{"compound": "C1 O5 Sb2", "space_group": "Imm2, orthorhombic", "system": "at 1.5 GPa", "method": "LDA", "hole mass (harmonic mean over directions) [m_e]": 1.246}
{"compound": "In7NP3As3", "space_group": "Imm2", "system": "+1.5% biaxial strain in the (001) plane", "method": "PBEsol", "energy relative to the unstrained cell [meV/atom]": 2.797, "mean in-plane stress, positive in tension [GPa]": 1.223}